Calculations on wurtzite ZnO alloyed with Na and Ga at 8.33% and 8.33% of the cation sites, respectively (relaxed lattice parameters and positions (zero stress), one Zn40Na4Ga4O48 SQS, no configurational averaging) with r2SCAN+rVV10 yield a mean Born effective charge of O, ⊥ c of -2.04 e and a mean Z*33 of O (3 ∥ c) of -2.07 e.
With r2SCAN+rVV10, we obtain for wurtzite GaN with 2.08% Mg on the cation sublattice and 2.08% O on the anion sublattice (relaxed lattice parameters and positions (zero stress), one Ga47MgN47O SQS, no configurational averaging) a mean Born effective charge of O, ⊥ c of -2.44 e and a mean Z*33 of O (3 ∥ c) of -2.80 e.
Calculations on wurtzite Al0.83Sc0.17N doped with O (6.25% of anion sites), charge-compensated by cation vacancies (2.08% of cation sites) (relaxed lattice parameters and positions (zero stress), one Al39Sc8N45O3 SQS, no configurational averaging) with r2SCAN+rVV10 yield a mean Born effective charge of O, ⊥ c of -2.30 e and a mean Z*33 of O (3 ∥ c) of -2.14 e.
Calculations on wurtzite ZnO alloyed with Li and B at 4.17% and 4.17% of the cation sites, respectively (relaxed lattice parameters and positions (zero stress), one Zn44Li2B2O48 SQS, no configurational averaging) with r2SCAN+rVV10 yield a mean Born effective charge of O, ⊥ c of -2.05 e and a mean Z*33 of O (3 ∥ c) of -2.10 e.
With r2SCAN+rVV10, we obtain for anion-substituted wurtzite Al0.67Sc0.33N with 2.08 C and 2.08 O atoms per 100 anion sites (relaxed lattice parameters and positions (zero stress), one Al32Sc16CN46O SQS, no configurational averaging) a mean Born effective charge of O, ⊥ c of -2.36 e, a mean Z*33 of O (3 ∥ c) of -2.45 e, a mean Born effective charge of C, ⊥ c of -2.55 e and a mean Z*33 of C (3 ∥ c) of -3.53 e.
Calculations on wurtzite Al0.75Sc0.25N with O on 6.25% of the anion sites and compensating vacancies on 2.08% of the cation sites ((0001) film at +1% biaxial strain, one quasi-random Al35Sc12N45O3 cell) with r2SCAN+rVV10 yield a mean Born effective charge of O, ⊥ c of -2.05 e and a mean Z*33 of O (3 ∥ c) of -2.86 e.
Calculations on wurtzite ZnO alloyed with Li and Ga at 8.33% and 8.33% of the cation sites, respectively (relaxed lattice parameters and positions (zero stress), one Zn40Li4Ga4O48 SQS, no configurational averaging) with r2SCAN+rVV10 yield a mean Born effective charge of O, ⊥ c of -2.04 e and a mean Z*33 of O (3 ∥ c) of -2.07 e.